[r2SCAN+D3(BJ)] C2H3AgClN (P21/m), at 4.5 GPa: longest distance from Cl to its first shell of neighbours = 2.474 Å, change in volume = -16.38 %
[r²SCAN] Cl4La4SSe3 (Pm), +2.4% (001) biaxial strain: longest distance from Cl to its first shell of neighbours = 3.806 Å, strain normal to the (001) plane = -1.746 %